Computed values

| Crystal | Case | Theory | Remark | Result |
|---|---|---|---|---|
| a free-standing (010) film of 6 cation layers cut from polar orthorhombic (Pca21) Hf0.5Zr0.5O2 | polar axis c, Hf and Zr in alternate planes, with 1 × (3 O replaced by 2 N) on each face per 27 Å² cell | r2SCAN+rVV10 | not checked against measurements | mean bond length of N bound to 4 cations (inside the film) 2.08 Å; mean Bader charge of N bound to 4 cations (inside the film) -1.56 e |
| freestanding (001)-oriented HfO2 thin film 6 cation layers thick, cut from the ferroelectric orthorhombic Pca2_1 phase | polar axis c, with 1 × (O replaced by N on the positive face and O replaced by F on the negative face) per 26 Å² cell | r2SCAN+rVV10 | not checked against measurements | mean bond length of N bound to 4 cations (inside the film) 2.13 Å; mean Bader charge of N bound to 4 cations (inside the film) -1.64 e |
| free-standing rock-salt (Fm-3m) GaN(110) slab with 10 cation layers | bare | r2SCAN+rVV10 | not checked against measurements; it may have no barrier to the lower form; only metastable | mean bond length of N bound to 4 cations (at the surface) 2.04 Å; mean Bader charge of N bound to 4 cations (at the surface) -1.46 e |
| antipolar Pbca ZrO2 (100) slab in vacuum (6 cation layers) | indexed on a 10.1 × 5.3 × 5.1 Å cell, with 1 × (3 O replaced by 2 N) on each face per 27 Å² cell | r2SCAN+rVV10 | not checked against measurements | mean bond length of N bound to 4 cations (inside the film) 2.09 Å; mean Bader charge of N bound to 4 cations (inside the film) -1.56 e |